When a free-standing (112) slab of tetragonal (P42/nmc) HfO2 with 8 cation layers (indexed on a 3.6 × 3.6 × 5.2 Å cell, with 1 HF taken up on each face per 36 Å² cell) is calculated with r2SCAN+rVV10 (remark: not checked against measurements; it may have no barrier to the lower form; only metastable), the effective coordination number in cation layer 1 (counted from the surface, mean of both faces) is 5.6, the effective coordination number in cation layer 2 (counted from the surface, mean of both faces) is 6.1, the effective coordination number in cation layer 3 (counted from the surface, mean of both faces) is 7.2 and the effective coordination number in cation layer 4 (counted from the surface, mean of both faces) is 6.4.